DFT results

formula & symmetry & case & theory & remark & result \\
\hline
Y$_3$IrC$_4$ & #12 & 193Ir Mössbauer spectrum & r²SCAN & - & iridium quadrupole splitting Δ -7.65 mm/s; electric field gradient (EFG) V$_{zz}$ at iridium nuclei -49.2 ×10²¹ V/m²; electric field gradient asymmetry η at the iridium nucleus 0.23 \\
SrCaCu$_2$F$_8$ & #82 & - & r²SCAN & - & per-axis rms displacement of Sr atoms from equilibrium at 0 K 0.041 angstrom; per-axis rms displacement of Ca atoms from equilibrium at 0 K 0.049 angstrom; per-axis rms displacement of Cu atoms from equilibrium at 0 K 0.048 angstrom; per-axis rms displacement of F atoms from equilibrium at 0 K 0.068 angstrom \\
a-Sb–Se (17 at.% Sb and 83 at.% Se) & - & - & r2SCAN+rVV10 & this method failed its lab check; its conductivities tend to be low & k$_{AF}$ (T = 600 K) 0.125 W m⁻¹ K⁻¹ \\
Im-3 IrSb3(110) on P-4m2 CdZnTe2(100) [zincblende (110)] & - & - & r2SCAN+rVV10 with HSE06 band edges & - & valence band offset ΔE$_v$ (positive if lower in CdZnTe$_2$) 0.87 eV; conduction band offset ΔE$_c$ (positive if lower in CdZnTe$_2$) 0.04 eV \\
Fe$_5$Co & #2 & - & r2SCAN with spin–orbit coupling & - & orbital contribution to the Co magnetic moment with spins oriented along [1 0.20 −0.36] 0.074 Bohr magnetons; orbital contribution to the Co magnetic moment with spins oriented along [1 −0.28 0.44] 0.073 Bohr magnetons \\
Cu$_2$MoTe$_4$ & #121 & - & HSE06 with spin–orbit coupling & - & undoped electrical conductivity over relaxation time at 600 K 0.0066 ×10¹⁸ per Ω m s; undoped electrical conductivity over relaxation time at 900 K 0.13 ×10¹⁸ per Ω m s \\
La2ScAgO & P4/mmm & - & r²SCAN & metallic, and in good metals electrons carry most of the heat & bulk-to-shear modulus ratio 2.52; speed of sound (longitudinal) 4.07 km s⁻¹; v$_t$ 2.07 km s⁻¹; mean sound velocity v$_m$ 2.32 km s⁻¹; Debye characteristic temperature 242 K; glass limit of κ$_{lat}$ 0.56 W m⁻¹ K⁻¹ \\
MnBPO & #26 & - & r2SCAN with spin–orbit coupling & - & MAE/V 0.20 MJ/m³; anisotropy energy E$_{ani}$ 0.062 meV per magnetic atom \\
NbO$_2$ & #14 & - & r²SCAN & - & mean atoms-in-molecules (AIM) basin volume for Nb 10.2 Å³ \\
CaRhIn$_4$ & #51 & - & HSE06 with spin–orbit coupling & - & intrinsic Seebeck coefficient at 600 K 2 μV K⁻¹; intrinsic Seebeck coefficient at 900 K 4 μV K⁻¹ \\
PdAu$_6$In & #38 & - & r²SCAN & - & electric field gradient asymmetry η at the palladium nucleus 0.02 \\
Bi2PdIrO8 & P2/m & - & r²SCAN & - & Ir quadrupolar coupling constant C$_Q$ (absolute value) 211 MHz; maximum iridium nuclear quadrupole resonance (NQR) frequency 108 MHz \\
Hf$_2$Fe$_2$In & #65 & - & r2SCAN with spin–orbit coupling & - & MAE/V 2.21 MJ/m³; anisotropy energy E$_{ani}$ 0.61 meV per magnetic atom; magnetocrystalline anisotropy field μ₀H_A 13 T; magnetic hardness parameter √(K/(μ₀M_s²)) 3.84; theoretical maximum energy product 37 kJ/m³ \\
Cs$_2$Cu$_3$PuCl$_{12}$ & #12 & - & r2SCAN+U+rVV10 & - & 5p orbital population per Cs atom (occupied states) 6.0; occupied Cs 5p band centre relative to the VBM -6.85 eV; 3d orbital population per Cu atom (occupied states) 9.4; occupied Cu 3d band centre relative to the VBM -3.43 eV; 6d orbital population per Pu atom (occupied states) 2.2; 5f orbital population per Pu atom (occupied states) 4.9 \\
WMn$_2$B & #63 & - & r2SCAN with spin–orbit coupling & - & W orbital magnetic moment (spin quantization axis along c) -0.021 Bohr magnetons; Mn orbital magnetic moment (spin quantization axis along c) 0.024 Bohr magnetons; B orbital magnetic moment (spin quantization axis along c) -0.002 Bohr magnetons; local orbital moment on W for spin quantisation along the a axis -0.014 Bohr magnetons; local orbital moment on Mn for spin quantisation along the a axis 0.030 Bohr magnetons; local orbital moment on B for spin quantisation along the a axis -0.005 Bohr magnetons \\
Sr$_2$PtAuGa$_4$ & #38 & - & r²SCAN & - & electric field gradient (EFG) V$_{zz}$ at platinum nuclei -11.8 ×10²¹ V/m²; electric field gradient asymmetry η at the platinum nucleus 0.96; electric field gradient (EFG) V$_{zz}$ at gold nuclei -10.8 ×10²¹ V/m²; electric field gradient asymmetry η at the gold nucleus 0.93; Au quadrupolar coupling constant C$_Q$ (absolute value) 142 MHz; maximum gold nuclear quadrupole resonance (NQR) frequency 80.9 MHz \\